wurtzite AlN [P63mc, hexagonal], zirconium–germanium complex (Zr_Al–Ge_Al), charge -1, spin 1/2, about Cs symmetry, nucleus: N with 3 Al at 1.85 to 1.89 Å and 1 Zr at 2.14 Å, 2.14 Å from the atom with the most spin, mean of 2 alike; HSE06; principal ¹⁴N hyperfine value (smallest in size): -1.08 MHz; principal ¹⁴N hyperfine value (middle in size): -1.40 MHz; principal ¹⁴N hyperfine value (largest in size): 3.29 MHz; core-polarization part of the isotropic ¹⁴N hyperfine coupling: -0.91 MHz
wurtzite GaN, sulfur–cadmium complex (S_N–Cd_Ga), charge +1, spin 1/2, about C1 symmetry, nucleus: N with 3 Ga at 1.94 to 1.95 Å and 1 Cd at 2.21 Å, with the most spin; HSE06; principal ¹⁴N hyperfine value (smallest in size): -5.74 MHz; principal ¹⁴N hyperfine value (middle in size): -5.81 MHz; principal ¹⁴N hyperfine value (largest in size): 66.8 MHz; core-polarization part of the isotropic ¹⁴N hyperfine coupling: -24.8 MHz
h-BN [P63/mmc], Mg on B's site next to a vacancy of N, at the measured lattice, charge -1, spin 1/2, about Cs symmetry, nucleus: N with 3 B at 1.44 to 1.45 Å, 3.48 Å from the atom with the most spin, mean of 2 alike; HSE06; principal ¹⁴N hyperfine value (smallest in size): 2.11 MHz; principal ¹⁴N hyperfine value (middle in size): 2.15 MHz; principal ¹⁴N hyperfine value (largest in size): 3.89 MHz; core-polarization part of the isotropic ¹⁴N hyperfine coupling: -0.45 MHz
sinoite (Si2N2O), nitrogen–boron complex (N_O–B_Si), charge -1, spin 1/2, about C1 symmetry, nucleus: N with 1 B at 1.51 Å and 1 Si at 1.69 Å, part of the defect and with the most spin; HSE06; principal ¹⁴N hyperfine value (smallest in size): -9.49 MHz; principal ¹⁴N hyperfine value (middle in size): -11.0 MHz; principal ¹⁴N hyperfine value (largest in size): 106 MHz; core-polarization part of the isotropic ¹⁴N hyperfine coupling: -38.5 MHz